First-principles data

| Compound | Symmetry | Case | Functional | Remark | Result |
|---|---|---|---|---|---|
| Zr5Pb3P | P63/mcm | O substituting for P, 1 in 4 | GGA-PBEsol | - | density of states within about 0.4 eV of the Fermi level 0.545 states/eV per atom |
| PtIrZr$_{2}$Si$_{2}$ (100) | Pmn2$_{1}$ | 3.9 Å film | HSE | - | calculated band gap 0.00 eV |
| ordered Si$_{0.5}$Sn$_{0.5}$ (001) | P4$_{3}$22 | 5.9 Å film, hydrogen-capped | GGA-PBEsol | - | ionization energy 5.19 eV |
| Zn$_{5}$Zr$_{4}$Ca (101) | P4/mmm | 9.9 Å film | OFR2 | - | calculated band gap 0.00 eV |
| AlB2-type MgB$_{2}$ | P6/mmm | - | rMS-RPBEl | - | density of states within about 0.2 eV of the Fermi level 0.224 states/eV per atom; mean Fermi velocity 8.461 10⁵ m/s |
| Cs2Mn3Te4 | Ibam | Bi substituting for Te, 1 in 16 | GGA-PBEsol | not the ground state; doubtful: it relaxed to a cell whose proportions differ from the given one's by over 8% | net spin moment of the cell 55.5 μB; largest spin moment on one atom 4.321 μB |
| IrScLu$_{5}$O$_{12}$ | P1 | - | r²SCAN | - | bulk modulus 165 GPa |
| Al$_{2}$AgV (110) | P4/mmm | 3.9 Å film | GGA-PBEsol | - | work function 4.28 eV |
| L10 NiFe | P4/mmm | Mn substituting for Ni, 1 in 16 | r²SCAN | - | lattice constant a 2.516 Å; lattice constant c 3.567 Å; mean distance from the doped site to its 12 nearest neighbours 2.567 Å; change in volume per atom 1.143 % |
| CsH$_{2}$N (010) | P2$_{1}$/m | 10.4 Å film | HSE | - | calculated smallest direct gap 2.780 eV |
| PdPtZrSc | F-43m | - | WC | doubtful: it includes the strain energy of another functional's geometry | formation energy -0.94 eV/atom |
| Al$_{2}$Ni$_{3}$Sr | P6/mmm | substitutional zinc impurity at the aluminum site, 1 in 12 | vdW-DF-cx | - | density of states within about 0.4 eV of the Fermi level 0.462 states/eV per atom |
| MgCdHg3S5 | R3m | (11-20) surface, 6.2 Å film | HSEsol | - | calculated smallest direct gap 2.198 eV |
| BiNi$_{2}$ZrSc$_{4}$ | Fmmm | substitutional tin impurity at the bismuth site, 1 in 4 | SevenNet-l3i5 (machine-learned potential) | doubtful: it relaxed to a cell whose proportions differ from the given one's by over 8% | substitution energy -0.21 eV |
| Ni$_{3}$Pt$_{3}$Co | R3m | - | DFT-LDA | - | calculated band gap 0.00 eV |
| CoSe2 | - | (100) film, about 9 Å thick | PBEsol+DMFT | - | largest lasting moment of a d shell in the paramagnet 0.388 μB; largest instantaneous moment of a d shell 1.419 μB; mass enhancement of the quasiparticles 1.661 |
| ordered Cd$_{0.25}$Zn$_{0.75}$S$_{0.75}$Se$_{0.25}$ | P3m1 | neutral selenium-site vacancy, 32-atom cell | r²SCAN | - | mean outward shift of the defect site's first shell of neighbours -0.257 Å; largest shift of a host atom 0.547 Å |
| Rh$_{3}$LiNa$_{2}$S$_{6}$ | R-3 | - | GGA-PBEsol | doubtful | mean electronic relative permittivity 12.05; long-wavelength refractive index (mean over directions) 3.471 |
| AlZnCuPd | F-43m | - | rev-vdW-DF2 | doubtful: it includes the strain energy of another functional's geometry | formation energy -0.44 eV/atom |
| AlRu$_{4}$Ta$_{3}$ | P4/mmm | - | HSE | - | density of states within about 0.2 eV of the Fermi level 0.463 states/eV per atom |
| ordered NaIn$_{0.5}$Ga$_{0.5}$Se$_{2}$ (100) | I-4 | 16.8 Å film | PBEsol+D3(BJ) | doubtful: it includes the strain energy of another functional's geometry | surface energy 0.61 J/m2 |
| HfFePtAl | F-43m | Zn substituting for Al, 1 in 8 | r²SCAN | - | density of states within about 0.4 eV of the Fermi level 0.588 states/eV per atom; spin polarisation near the Fermi level 1.29 %; net spin moment of the cell 7.47 μB; largest spin moment on one atom 1.362 μB |
| TaKO$_{3}$ | C2/m | substitutional hafnium impurity at the tantalum site, 1 in 6 | HSE | doubtful: two programs disagree under PBEsol | substitution energy 1.18 eV |
| Zn2ZrF8 | C2/m | (001) surface, 8.5 Å film | r²SCAN | - | ionization energy 8.53 eV |
| Al$_{2}$AgCuSTe$_{3}$ | P1 | - | r²SCAN | - | volume 26.4 Å³/atom |
| Li$_{4}$Ge$_{2}$S$_{5}$O | Cm | - | HSE | - | formation energy -1.06 eV/atom |
| Pd$_{5}$PtGeSi$_{2}$ (010) | Amm2 | 22.3 Å film | DFT-LDA | - | work function 4.85 eV |
| CaAuZn3 | - | (100) film, about 8 Å thick | optB88-vdW | - | calculated band gap 0.00 eV |
| Al$_{3}$Ag$_{4}$ | R3 | neutral hydrogen at an interstitial site, 28-atom cell | HSE | - | density of states within about 0.4 eV of the Fermi level 0.247 states/eV per atom |
| AlGa$_{4}$Fe | I4/mcm | substitutional indium impurity at the aluminum site, 1 in 4 | GGA-PBEsol | - | substitution energy 0.89 eV |
| PtLa$_{2}$Se | P6$_{3}$/mmc | - | GGA-PBEsol | - | formation energy -1.45 eV/atom |
| UGe$_{3}$ (111) | Pm-3m | 4.8 Å film | PBEsol+SOC | - | density of states within about 0.2 eV of the Fermi level 2.499 states/eV per atom |